crystal  symmetry  system  method  result
W2TiMoSe8  Pmm2, no. 25  [010]–[100] shear strain: +0.75%  rVV10  near-Fermi-level density of states (DOS, window half-width ≈ 0.4 eV) 0.376 states/eV per atom; total energy per atom referenced to zero strain 0.041 meV per atom; τ 0.083 GPa
ordered ZrTeS0.25Se0.75  Cm, no. 8  -  LDA  near-Fermi-level density of states (DOS, window half-width ≈ 0.4 eV) 0.260 states/eV per atom
Ti4MoPt  P4/mmm, no. 123  -  vdW-DF3-opt2  near-Fermi-level density of states (DOS, window half-width ≈ 0.4 eV) 1.232 states/eV per atom
AlPd3  R-3m, no. 166  -  rVV10  near-Fermi-level density of states (DOS, window half-width ≈ 0.4 eV) 0.749 states/eV per atom